{"compound": "TiNiSi", "space_group": "F-43m", "method": "PET-OMat-S (machine-learned potential)", "longitudinal speed of sound in a polycrystal [km/s]": 7.088, "transverse speed of sound in a polycrystal [km/s]": 4.178, "elastic Debye temperature [K]": 565.9}
{"compound": "sinoite (N₂OSi₂)", "method": "DFT-PBE", "hole mass (harmonic mean over directions) [m_e]": 2.388}
{"compound": "MoTe₂", "system": "nanosheet, bilayer, 180° twist, Te on top of Mo", "method": "DFT-PBE", "ionization energy [eV]": 4.8}
{"compound": "AlAsGaP", "space_group": "No. 160", "system": "1/1 superlattice", "method": "DFT-PBEsol", "volume [Å³/atom]": 21}
{"compound": "GaInSe₂", "system": "nanosheet", "method": "r2SCAN+rVV10", "remark": "doubtful", "electron affinity [eV]": 4.3}
{"compound": "O₃PV", "system": "nanosheet, parallel-stacked bilayer with O directly above non-interfacial O", "method": "r2SCAN+rVV10", "remark": "doubtful", "largest spin moment on one atom [μB]": 2.308}
{"compound": "Cd₂S₂TeZn", "space_group": "No. 44", "method": "SevenNet-0 (machine-learned potential)", "bulk modulus [GPa]": 47}
{"compound": "Mn6AgZnCN", "space_group": "P4mm", "system": "1 + 1 superlattice", "method": "DFT-PBE", "net magnetic moment [μB/atom]": 1.1}